Formula & Space group & System & Theory & Result \\
\hline
TaAg4 & #87 & - & r²SCAN & electronic density of states near the Fermi level (within about 0.4 eV) 0.661 states/eV per atom; Hill-averaged shear modulus GH 35.62 GPa; Young's modulus (Voigt–Reuss–Hill average) 98.31 GPa; elastic modulus C11 171.0 GPa; elastic modulus C12 110.4 GPa; elastic modulus C13 125.0 GPa \\
IrPdCuGa & #216 & Li incorporated on the Ga sublattice (LiGa), on 1 of 8 sublattice sites & HSE06 & electronic density of states near the Fermi level (within about 0.4 eV) 0.348 states/eV per atom \\
Nb4AuZnC2 & #187 & neutral C on the Zn site (CZn), supercell of 32 atoms & HSE06 & electronic density of states near the Fermi level (within about 0.4 eV) 0.367 states/eV per atom \\
CrIr3 & #221 & In incorporated on the Cr sublattice (InCr), on 1 of 8 sublattice sites & vdW-DF-cx & electronic density of states near the Fermi level (within about 0.4 eV) 0.804 states/eV per atom; spin polarization near the Fermi level 28.38 %; total magnetization of the cell 6.987 Bohr magnetons; max. atomic spin moment ms 1.754 Bohr magnetons \\
Zr2TaSe2S3Te & #8 & - & HSE06+D3(BJ) & electronic density of states near the Fermi level (within about 0.4 eV) 0.288 states/eV per atom; ΔE_mix vs. Cm Zr2TaSe5Te and Cm Zr2TaS5Te -6.094 meV/atom \\
ScAg5 & #123 & - & HSE06 & electronic density of states near the Fermi level (within about 0.4 eV) 0.346 states/eV per atom \\
Co2PtNi2Al3 & #65 & - & GGA-PBEsol & electronic density of states near the Fermi level (within about 0.4 eV) 0.840 states/eV per atom \\
Mn2Fe3Ge3 & #166 & - & LDA & electronic density of states near the Fermi level (within about 0.4 eV) 0.818 states/eV per atom; spin polarization near the Fermi level 25.68 %; max. atomic spin moment ms 2.463 Bohr magnetons \\